| crystal | space group | case | method | remark | substitution energy [eV] |
|---|---|---|---|---|---|
| Pd2MnTe4 | I4_1/amd, No. 141 | substitutional As impurity at the Te site, substituted fraction x = 1/16 | PET-OMat-S (machine-learned potential) | - | 0.4 |
| C15 NbCo2 | - | substitutional Pb impurity at the Co site, substituted fraction x = 1/16 | r2SCAN-L | doubtful: it includes the strain energy of another functional's geometry | 2.2 |
| β-Ga2Se3 | Cc, No. 9 | substitutional Nb impurity at the Ga site (site 2 of 2), substituted fraction x = 1/12 | r²SCAN | - | 1.0 |
| Cs3GaP2 | P21/c | Hg substituting for Ga (site 1 of 2), 1 in 8 | HSE | doubtful: it includes the strain energy of another functional's geometry | 1.7 |
| D022 TiAl3 | - | substitutional Sc impurity at the Al site (site 1 of 2), substituted fraction x = 1/27 | GGA-PBEsol | - | 0.5 |
| MgIn2Ga2 | P4/mbm, No. 127 | substitutional Hg impurity at the In site, substituted fraction x = 1/12 | r2SCAN+D3(BJ)-ATM+SOC | - | 0.1 |
| Nb2Pd | P4/nmm, No. 129 | substitutional Hf impurity at the Nb site (next to 13 Nb and 1 Pd), substituted fraction x = 1/16 | r²SCAN | - | 0.4 |
| V2Al3 | P4/m, No. 83 | substitutional Ge impurity at the Al site (next to 6 Al and 6 V), substituted fraction x = 1/18 | mBEEF | doubtful: it includes the strain energy of another functional's geometry | 0.3 |
| In4Ga4As3Sb5 | Pmm2 | Se substituting for Sb (site 2 of 5), 1 in 10 | PET-OMat-S (machine-learned potential) | - | -0.5 |
| MgZr2N3 | Pnma, No. 62 | substitutional Cu impurity at the Mg site, substituted fraction x = 1/8 | r²SCAN | - | 3.0 |
| TaV2 Laves phase | Fd-3m, No. 227 | substitutional In impurity at the Ta site, substituted fraction x = 1/8 | optB88-vdW | doubtful: it includes the strain energy of another functional's geometry | 1.0 |
| MnPt3Al2 | P4/mmm, No. 123 | substitutional Co impurity at the Pt site (next to 8 Al and 4 Pt), substituted fraction x = 1/12 | r²SCAN | - | 0.8 |